Simulation summary

[PBE] SbGaNAs in Pm, monoclinic: density = 5.764 g/cm³, mean distance to the nearest neighbour = 2.188 Å, lattice constant a = 6.782 Å, lattice constant b = 3.350 Å, lattice constant c = 14.34 Å, β of the conventional cell = 97.41 °
[r2SCAN] hcp zirconium: density = 6.443 g/cm³, mean distance to the nearest neighbour = 3.185 Å, lattice constant a = 3.247 Å, lattice constant c = 5.151 Å, shortest distance from Zr to another atom = 3.185 Å [expt.: density 6506 kg/m³ (hcp), a = 3.23, c = 5.13 Å (hexagonal)]
[PBEsol] dhcp iron in P63/mmc, hexagonal (remark: doubtful): density = 9.275 g/cm³, mean distance to the nearest neighbour = 2.406 Å, lattice constant a = 2.430 Å, lattice constant c = 7.820 Å, mean distance from the Fe site to its 12 nearest neighbours = 2.418 Å [expt.: Fe (bc cubic, Im-3m): density 7.86 g/cm³ (293 K)]
[PBE+D3(BJ)] LiInCl4 in R-3m, rhombohedral: density = 3.254 g/cm³, mean distance to the nearest neighbour = 2.421 Å, lattice constant a = 5.017 Å, lattice constant c = 18.51 Å, mean distance from the Li site to its 2 nearest neighbours = 2.476 Å